glassy Al2O3–SiO2–Y2O3 (38.5 mol% Al2O3, 46.2 mol% SiO2, 15.4 mol% Y2O3); r2SCAN with HSE06's shift (remark: a learned potential made the glass); computed Tauc gap 6.25 eV; refractive index n at λ = 633 nm 1.660
glassy Ta2O5–TiO2–SiO2 (53.8 mol% Ta2O5, 29.2 mol% TiO2, 16.9 mol% SiO2); r2SCAN meta-GGA (remark: a learned potential made the glass); ε(0) 16.5
amorphous Si67La27Zn6 oxide; r2SCAN+rVV10 (remark: a learned potential made the glass); density (d) 3.661 g/cc; Young modulus 66.1 GPa; average cation CN 4.80; average bond length d_avg 1.996 Å; formation energy E_f -3.14 eV atom⁻¹
amorphous Ta54Al33Hf13 oxide; r2SCAN+rVV10 (remark: a learned potential made the glass); density (d) 6.848 g/cc; Young modulus 119 GPa; average cation CN 5.49; average bond length d_avg 1.942 Å; formation energy E_f -3.16 eV atom⁻¹
glassy Ta2O5–TeO2 (58.7 mol% Ta2O5, 41.3 mol% TeO2); r2SCAN meta-GGA (remark: a learned potential made the glass); ε(0) 19.7
glassy B63H27Si10 (2.203 g/cm3); r2SCAN with HSE06's shift (remark: a learned potential made the glass; this method failed a lab check: refractive index); refractive index n at λ = 633 nm 3.250
glassy SnO2–Al2O3–In2O3 (85.7 mol% SnO2, 9.7 mol% Al2O3, 4.6 mol% In2O3); r2SCAN meta-GGA (remark: a learned potential made the glass); ε(0) 13.0
amorphous In18Te52S30; r2SCAN with HSE06's shift (remark: a learned potential made the glass); refractive index n at λ = 1550 nm 4.023